Calculated properties

TaScO4 in I-4m2, #119, +3% strain along [100], no Poisson relaxation by r2SCAN meta-GGA => mean distance to the nearest neighbour 2.002 Å, shortest distance from Ta to its first shell of neighbours 1.958 Å, longest distance from Ta to its first shell of neighbours 2.048 Å
Ag3Pt in Pm-3m, #221 by DFT (PBE) => mean distance to the nearest neighbour 2.890 Å, lattice constant a 4.087 Å, mean distance from the Ag site to its 12 nearest neighbours 2.890 Å
ordered InGa0.5Al0.5O3 in P-6m2, #187, (0001) biaxial strain, ε∥ = -2.25%, ε⊥ = 0 by DFT (PBEsol) => mean distance to the nearest neighbour 1.937 Å, shortest distance from Al to its first shell of neighbours 1.856 Å, longest distance from Al to its first shell of neighbours 1.864 Å
δ3-MoN, -4.5% strain along [0001], no Poisson relaxation by DFT (PBEsol) => mean distance to the nearest neighbour 2.098 Å, shortest distance from N to its first shell of neighbours 2.088 Å, longest distance from N to its first shell of neighbours 2.147 Å
anatase TiO2 in I41/amd, #141, (100) biaxial strain, ε∥ = -3%, ε⊥ = 0 by DFT (PBEsol) => mean distance to the nearest neighbour 1.886 Å, shortest distance from Ti to its first shell of neighbours 1.872 Å, longest distance from Ti to its first shell of neighbours 1.984 Å
CuZnSi in P-62m, #189, constrained to the ScCuSi lattice by DFT (PBE) => mean distance to the nearest neighbour 2.521 Å, mean distance from the Zn site to its 15 nearest neighbours 3.016 Å
FeBaO3 in Pm-3m, #221, [001], [110] shear strain component = +2.25% by DFT-LDA => mean distance to the nearest neighbour 2.089 Å, shortest distance from Fe to its first shell of neighbours 1.933 Å, longest distance from Fe to its first shell of neighbours 1.933 Å
PtNiGeSi in Pmc21, +1% biaxial strain in the (001) plane, other dimensions held by DFT (PBEsol) => mean distance to the nearest neighbour 2.354 Å, shortest distance from Si to its first shell of neighbours 2.344 Å, longest distance from Si to its first shell of neighbours 2.483 Å